{"compound": "oxidative attack of H₂SO₅ on the Si–Si bond of Si(SiH₃)₂(OH)–SiH₃ (a cluster representing silicon) in water", "system": "nonconcerted oxidation, 3 additional explicit H₂O, 1 M preformed etchant complex", "method": "ωB97M-V/SMD//B3LYP-D4", "remark": "this method missed its lab check", "ΔG(separated reactants → reactant complex) at 25 °C [kJ mol⁻¹]": 16.0, "Gibbs free energy of the first transition state (Si-O bond formation and H transfer) relative to the separated reactants at 25 °C [kJ mol⁻¹]": 79.8, "G_rel of the intermediate (adduct, 25 °C, separated reactants as reference) [kJ mol⁻¹]": 78.0, "Gibbs free energy of TS2 (Si–O formation, Si–Si and O–O cleavage, H transfer) relative to the separated reactants at 25 °C [kJ mol⁻¹]": 92.2, "Gibbs free energy change from the separated reactants to the product complex at 25 °C [kJ mol⁻¹]": -507.9}
{"compound": "bare Ru(0001)", "system": "reaction [C6H5N]H* + Hf(OtBu)4 → [C6H5N]Hf(OtBu)3* + tBuOH (Hf(OtBu)4 = tetrakis(tert-butoxo)hafnium) at a full inhibitor layer of aniline (bound by aniline → C6H6N* + ½ H2; 1.9 per nm²), 1.57 nm² cell", "method": "r²SCAN+rVV10", "interatomic distance between the reacting hydrogen and oxygen atoms at the transition state [Å]": 1.19, "interatomic distance between the reacting hafnium and nitrogen atoms at the transition state [Å]": 2.21, "interatomic distance between the reacting nitrogen and hydrogen atoms at the transition state [Å]": 1.35, "interatomic distance between the reacting hafnium and oxygen atoms at the transition state [Å]": 2.24}
{"compound": "Al₃Y", "space_group": "P6₃/mmc, No. 194", "method": "RPBE", "remark": "not checked against measurements", "unbound Schottky defect formation energy per f.u. [eV]": 5.92, "energy to form two complementary antisites, unbound and far apart [eV]": 4.03, "E_f(V_Al + Al_i) at infinite separation [eV]": 4.49, "E_f(V_Y + Y_i) at infinite separation [eV]": 6.27}
{"compound": "the transition state in the aqueous cleavage of the P-F bond of [PH(O)2-F]⁻ by OH⁻", "system": "3 further explicit waters, etchant at 1 mol/L, direct path with no adduct; at this point: P-O forms and P-F breaks", "method": "B3LYP-D4/C-PCM", "remark": "continuum solvation is poor at so high a charge", "P–F(leaving group) distance [Å]": 1.765, "absolute value of the imaginary frequency [1/cm]": 190, "internuclear distance of the nascent P–O bond [Å]": 2.099, "angle between the forming bond and the leaving-group bond [deg]": 165}
{"compound": "CoSi₂", "space_group": "Fm-3m, No. 225", "system": "fluorite lattice, pulled along [111], free to deform laterally and in shear", "method": "r2SCAN", "remark": "the structure may change to another form before the highest stress", "ε_trans (⊥ load, ⊥ [1-10]) at ε_axial = +22.5% [%]": -5.0}
{"compound": "gaseous ZrCl2", "system": "name: zirconium dichloride", "method": "binary-encounter-Bethe (BEB) theory on Hartree-Fock orbitals with an ωB97M-V threshold", "remark": "not checked against measurements; its ionization threshold is unsure; Hartree-Fock's electronic state may differ from DFT's", "electron-impact ionization rate constant (Maxwellian EEDF, T_e = 2 eV) [m³/s]": 6.2e-16, "electron-impact ionization rate constant (Maxwellian EEDF, T_e = 3 eV) [m³/s]": 3.8e-15, "electron-impact ionization rate constant (Maxwellian EEDF, T_e = 5 eV) [m³/s]": 2e-14, "electron-impact ionization rate constant (Maxwellian EEDF, T_e = 10 eV) [m³/s]": 9e-14}
{"compound": "Ta(NMe2)5 adsorbed on hydroxylated monoclinic ZrO2(-111), with 4.5 bridging OH per nm²", "system": "molecular adsorption, coverage 0.75 nm⁻²", "method": "r²SCAN+rVV10", "remark": "not checked against measurements; at best metastable, as a reacted form is lower in r2SCAN+rVV10; a bond of the surface opens", "adsorption energy, defined as E(adsorbate/surface) − E(surface) − E(free adsorbate) [eV]": -1.49}
{"compound": "cleavage of the Si–H bond in SiH(SiH₃)₂-H (Si cluster model) by aqueous NH₂O⁻", "system": "3 additional explicit water molecules, 1 M etchant, associative mechanism", "method": "LC-ωPBE-D3(BJ)/SMD//B3LYP-D4", "remark": "this method missed its lab check; the change with temperature is unreliable", "base-10 logarithm of the per-bond Eyring rate in s⁻¹ at 80 °C and an etchant concentration of 1 mol L⁻¹": 0.3}
{"compound": "a shorted capacitor of wurtzite AlN (0001) between Ir(110) electrodes", "system": "8 cation planes thick, fcc Ir strained to fit the film, abrupt single-domain model, at the interface that the polarization points toward", "method": "r²SCAN+rVV10", "remark": "not checked against measurements", "distance along the interface normal from the film's last cations to the 1st electrode layer [Å]": 2.03, "first-layer buckling of the electrode [Å]": 0.11, "net Bader charge on the half of the electrode adjacent to the interface [e/nm²]": -6.68, "⟨q_Bader⟩ of the film's outermost N atoms [e]": -2.32, "maximum N–cation rumpling at the film's termination (positive for N outward) [Å]": -0.54}
{"compound": "gaseous RuOCl2", "system": "name: dichlorooxoruthenium", "method": "r²SCAN-D4//ωB97X-D3(BJ)", "remark": "a ground state's spin is unsure", "E(triplet) − E(singlet) [eV]": -0.03}
{"compound": "product complex (PC) for the abstraction MoOCl₄(g) + CH₃(g) → MoOCl₃(g) + CH₃Cl(g)", "system": "in the doublet electronic state", "method": "r²SCAN-D4//ωB97X-D3(BJ)", "remark": "not checked against measurements", "H − H(separated reactants) at 298 K [kJ mol⁻¹]": -149.1}
{"compound": "Ni(Me-amd) adsorbed on Ni/Si-terminated NiSi(111)", "system": "Me-amd: N,N'-dimethylacetamidinate", "method": "optB88-vdW//rev-vdW-DF2", "remark": "the same calculation in rev-vdW-DF2 missed its lab check", "formation energy referenced to solid Ni and gas-phase CH₄, NH₃ and H₂ [eV]": 1.83}
{"compound": "one He atom on free-standing pristine monolayer InSe", "method": "transition-state theory on RPBE-D3(0) on r²SCAN+rVV10 geometries", "remark": "not checked against measurements; rough, by a factor of ten or more; no tunnelling", "log10(k/s⁻¹) for crossing the permeation barrier, per pore, from the gas at 1 bar and 25 °C": -18.3, "log10(k/s⁻¹) for crossing the permeation barrier, per pore, from the gas at 1 bar and 400 °C": -4.3}
{"compound": "(001)-oriented ferroelectric BaTiO₃ film (P4mm) sandwiched between short-circuited cobalt-terminated CoAl(001) electrodes", "system": "t_FE = 17 cation layers, TiO₂-terminated, CoAl (CsCl type) strained to the FE lattice, sharp interfaces, single domain", "method": "LDA on r²SCAN+rVV10 geometries", "remark": "not checked against measurements; carriers spilled into the film in r2SCAN+rVV10, so barriers and fields reflect a pinned band edge, not the interface", "through-thickness electric field in the film (positive along P, negative against it) [MV/cm]": -1.8}
{"compound": "TiN(111) slab with NH groups filling all the positions that would continue the N sublattice", "system": "reaction N-H* + RuO4 → N* and (RuO4·H)*, simulation cell cross-section 0.93 nm²", "method": "r²SCAN+rVV10", "remark": "not checked against measurements", "reaction energy to the adsorbed products, relative to the separated reactants [eV]": -2.83}
{"compound": "hydroxylated α-Al₂O₃(0001) with 15.3 bridging OH/nm²", "system": "reaction O-H* + ZnEt2 → O-ZnEt* + C2H6 (first ligand exchange), periodic surface cell, 1.37 nm²", "method": "transition-state theory on r²SCAN+rVV10", "remark": "this method missed its lab check on barriers", "log10[k(100 °C)/s⁻¹], starting from the adsorbed state": 4.8, "log10[k(200 °C)/s⁻¹], starting from the adsorbed state": 6.5, "log10[k(300 °C)/s⁻¹], starting from the adsorbed state": 7.6, "log10[k(400 °C)/s⁻¹], starting from the adsorbed state": 8.3}